Within r²SCAN, TaRu2P in Cmcm is found to have a volume of 14.1 Å³/atom.
Within r²SCAN+rVV10, ZnLa3N in Pm-3m, cubic is found to have an electrons per atom (filled shells, N 2p) of 3.9 and a band centre from the Fermi level (filled shells, N 2p) of -2.97 eV.